{"formula": "Ti–N bond scission by H3PO4(aq) in the Ti(OH)3-NHTi(OH)3 cluster model of an oxidized Ti nitride surface", "case": "3 extra explicit H2O, [etchant] = 1 M, incoming ligand coordinates to the metal first", "xc": "ωB97M-V/SMD//B3LYP-D4", "remark": "this method missed its lab check; includes the metal's uptake of water; the metal may hold too few waters; forms with a further bridge, which can be much lower, were left out", "electronic energy of the entrance-channel complex relative to the separated-reactant asymptote [kJ/mol]": -145.9, "electronic energy ΔE of the first TS (formation of the titanium-oxygen bond) with the isolated reactants as zero [kJ/mol]": -129.7, "ΔEel of the intermediate vs. separated reactants (scissile bond intact, new non-aqua ligand on the metal) [kJ/mol]": -172.0, "electronic energy of the exit-channel complex relative to the separated-reactant asymptote [kJ/mol]": -204.5}
{"formula": "wurtzite CdSe", "case": "lead-on-cadmium substitution", "xc": "HSE06", "luminescence band width at 300 K for capture of an electron by the defect with charge +1 [eV]": 0.33}
{"formula": "gaseous CH2CHNCCH2", "case": "partial pressure 10 Pa in 100 Pa of N2", "xc": "unimolecular rate theory on CCSD(T)//PBE0-D3(BJ)", "remark": "the same calculation in ωB97M-V missed its lab check on main-group rates; faster routes may be missing", "log10(k_max / s⁻¹) for total one-step unimolecular decomposition at 100 °C, with k_max an upper bound": -19.2, "log10(k_max / s⁻¹) for total one-step unimolecular decomposition at 200 °C, with k_max an upper bound": -11.4, "log10(k_max / s⁻¹) for total one-step unimolecular decomposition at 300 °C, with k_max an upper bound": -6.5, "log10(k_max / s⁻¹) for total one-step unimolecular decomposition at 400 °C, with k_max an upper bound": -3.2, "temperature giving an upper bound of 0.01 s⁻¹ on the total first-order rate constant for one-step unimolecular decomposition [°C]": 450}
{"formula": "α-cristobalite SiO2(101) surface with 4.9 single silanols/nm²", "case": "etch step (*CH2)Si(CH3)3 + HF(g) + NH3(g) → *CH3 + NH3(g) + SiF(CH3)3(g) (HF breaking the last Si-C back bond, with NH3 as the proton's relay), cell area 1.63 nm²", "xc": "r²SCAN+rVV10", "equilibrium length of the product's new C-H bond [Å]": 1.09}